Calculations on the IrNi3As4Se4(100) surface in P1, no. 1 (slab: large) with BEEF-vdW, on RPBE's structures yield an adsorption energy of H by BEEF-vdW of -0.02 eV, an adsorption energy of S by BEEF-vdW of 0.18 eV and an adsorption energy of H less that of S by BEEF-vdW of -0.20 eV. Calculations on the GaFeMn4(001) surface in C2/m, no. 12 with BEEF-vdW, on RPBE's structures (remark: relaxed again to a c axis 8% shorter than its try's) yield an adsorption energy of H by BEEF-vdW of -0.30 eV, an adsorption energy of N by BEEF-vdW of -1.25 eV and an adsorption energy of H less that of N by BEEF-vdW of 0.95 eV. With BEEF-vdW, on RPBE's structures, we obtain for the Ta3S4(10-10) surface in P63/m, no. 176 (slab: large) an adsorption energy of H by BEEF-vdW of -1.06 eV. With BEEF-vdW, on RPBE's structures, we obtain for the Hf2SiAs3(001) surface in P-4m2, no. 115 (slab: large) an adsorption energy of H by BEEF-vdW of -0.30 eV. With BEEF-vdW, on RPBE's structures, we obtain for the Cu3SbTe4(112) surface in I-42m, no. 121 (slab: large) an adsorption energy of H by BEEF-vdW of -0.11 eV, an adsorption energy of CO by BEEF-vdW of -0.58 eV and an adsorption energy of H less that of CO by BEEF-vdW of 0.47 eV. With BEEF-vdW, on RPBE's structures, we obtain for the Hf3ScN4(100) surface in Pm-3m, no. 221 (slab: large) an adsorption energy of H by BEEF-vdW of -0.54 eV. Calculations on the NbTiSi4(311) surface in F222, no. 22 (slab: large) with BEEF-vdW, on RPBE's structures yield an adsorption energy of H by BEEF-vdW of -0.13 eV. Calculations on the (001) surface of Fe2Sb in P4/nmm (slab: large) with BEEF-vdW, on RPBE's structures yield an adsorption energy of H by BEEF-vdW of 0.46 eV, an adsorption energy of Cl by BEEF-vdW of -0.84 eV and an adsorption energy of H less that of Cl by BEEF-vdW of 1.30 eV. With BEEF-vdW, on RPBE's structures, we obtain for the (001) surface of Zr28Ti8In8Pb5SnC20Bi6Te in Cm (slab: large) an adsorption energy of H by BEEF-vdW of 0.04 eV, an adsorption energy of OH by BEEF-vdW of 0.56 eV and an adsorption energy of H less that of OH by BEEF-vdW of -0.52 eV. Calculations on the (110) surface of Fe3Si in Fm-3m (slab: large) with BEEF-vdW, on RPBE's structures yield an adsorption energy of H by BEEF-vdW of -0.63 eV, an adsorption energy of N by BEEF-vdW of -0.78 eV and an adsorption energy of H less that of N by BEEF-vdW of 0.15 eV. Calculations on the PbPd2Mg(114) surface in I4/mmm, no. 139 (slab: large) with BEEF-vdW, on RPBE's structures yield an adsorption energy of H by BEEF-vdW of -0.10 eV, an adsorption energy of CO by BEEF-vdW of -0.74 eV and an adsorption energy of H less that of CO by BEEF-vdW of 0.64 eV. With BEEF-vdW, on RPBE's structures, we obtain for the Pd2B(110) surface in Pnnm, no. 58 (slab: large) an adsorption energy of H by BEEF-vdW of -0.06 eV, an adsorption energy of S by BEEF-vdW of -1.00 eV and an adsorption energy of H less that of S by BEEF-vdW of 0.93 eV.